{"compound": "Sc₂Ru₃Al", "space_group": "Cmmm", "method": "PBEsol+SOC", "density of states within about 0.2 eV of the Fermi level [states/eV per atom]": 0.879}
{"compound": "strontium zinc oxide (SrZnO₂)", "space_group": "P3₁21", "system": "neutral interstitial Zn, 36 atoms per supercell, pure elements as reference", "method": "r2SCAN+D3(BJ)-ATM", "defect formation energy [eV]": 2.42}
{"compound": "CaRhN(110) surface", "space_group": "P4/mmm", "system": "10.1 Å thick layer", "method": "DFT-PBEsol", "density of states within about 0.2 eV of the Fermi level [states/eV per atom]": 0.408}
{"compound": "Al5P3As2", "space_group": "Cm", "system": "(010) surface, 3.9 Å film", "method": "DFT-PBEsol", "ionization potential [eV]": 5.86}